DFT results

Compound  Symmetry  Functional  Average distance from Zr to its 6 nearest neighbors [Å]
Zr<sub>3</sub>Pt<sub>2</sub>Se<sub>10</sub>  C2/m  HSE06+D3  2.675
Al4ZrSiO10  Amm2  HSE06 hybrid DFT  2.077
ZrGeO<sub>4</sub> (zirconium germanate)  P2<sub>1</sub>/c  r2SCAN meta-GGA  2.095
ZrTiTaGe2  Cmmm  r2SCAN meta-GGA  2.781
ordered Zr<sub>0.5</sub>Ti<sub>2.5</sub>O<sub>4</sub>  Cmmm  r2SCAN meta-GGA  2.161
ordered Hf<sub>0.5</sub>Zr<sub>1.5</sub>MoSi<sub>2</sub>  Amm2  r2SCAN meta-GGA  2.750